When BaO3Ti (P4mm) is measured, the formation enthalpy is -1659.8 kJ/mol (298 K). At the HSE06 hybrid DFT level, BaO3Ti in C2/m shows a ΔEf of -3.16 eV/atom.
According to optPBE-vdW, the (001) surface of FeAs4 in C2/m (9.3 Å film) has an E_vac − EF of 5.00 eV.
At the r2SCAN+rVV10 level, a sheet of Mo2S6Se4W3 in Cm (1 layer) shows an IP of 5.75 eV.
According to PET-MAD-S 1.6 (machine-learned potential), neutral antisite Pt on the Pd sublattice (Pt(Pd)) (11-fold site) in Pd7Pt2 in P-62m (27-atom cell, Pd-rich) has an E_form of -0.34 eV.